a 4-atom Fe cluster on bare RuAl(110), lowest heaped or upright form by GGA-PBEsol -> minimum Fe–Fe distance within the cluster 2.27 Å, nearest-neighbour distance to surface Ru 2.35 Å, Σq_Bader over the cluster atoms -0.08 e, sum of the Hirshfeld spin moments of the cluster atoms 11.1 Bohr magnetons, E_adh, frozen free-cluster reference (positive = bound) 8.79 eV
a 5-atom Fe cluster on bare WC(0001), ending in W, lowest heaped or upright form by r²SCAN+rVV10 -> minimum Fe–Fe distance within the cluster 2.25 Å, nearest-neighbour distance to surface W 2.42 Å, Σq_Bader over the cluster atoms -0.24 e, sum of the Hirshfeld spin moments of the cluster atoms 15.0 Bohr magnetons, E_adh, frozen free-cluster reference (positive = bound) 12.06 eV
Fe_6 supported on CH₃-passivated Si(111), every top-layer Si atom capped by a single CH₃, lowest-energy non-flat-lying structure by r²SCAN+rVV10 (remark: may include a change of the surface itself; an atom lies within the surface; the lowest form lies wholly beneath the top layer; its magnetic state differs between methods) -> minimum Fe–Fe distance within the cluster 2.41 Å, nearest-neighbour distance to surface Si 2.21 Å, sum of the Hirshfeld spin moments of the cluster atoms 6.0 Bohr magnetons, E_adh, frozen free-cluster reference (positive = bound) 13.19 eV
a 2-atom Fe cluster on bare GaAs(110), lowest flat-lying form by r²SCAN+rVV10 (remark: an atom lies within the surface; the flat form isn't level) -> minimum Fe–Fe distance within the cluster 2.38 Å, nearest-neighbour distance to surface As 2.33 Å, Σq_Bader over the cluster atoms 0.61 e, sum of the Hirshfeld spin moments of the cluster atoms 4.9 Bohr magnetons, E_adh, frozen free-cluster reference (positive = bound) 4.24 eV